Calculated properties

compound	space group	system	method	remark	result
AgAu₂(001)	I4/mmm	t_film = 6.1 Å	r2SCAN+SOC	-	theoretical band gap 0.00 eV
Mg₂Pt₉Ru	P4/mmm	Ag-for-Pt substitution (AgPt) (site 3 of 4), substituted fraction x = 1/18	r2SCAN+SOC	-	substitution energy 0.64 eV
Ga₅MgPt₄	Cm	-	r2SCAN+SOC	doubtful: it includes the strain energy of another functional's geometry	energy of mixing from Pt2Mg3 and Pt2Ga3 in the P-3m1 structure -45.27 meV/atom
As₄FeLa₂Pd₃	C222	Zn-for-Pd substitution (ZnPd) (4-fold site), substituted fraction x = 1/9	DFT-PBEsol	not the ground state	lattice constant a 6.122 Å; lattice constant b 6.134 Å; lattice constant c 9.943 Å; mean distance from the doped site to its 4 nearest neighbours 2.491 Å; change in volume per atom 0.089 %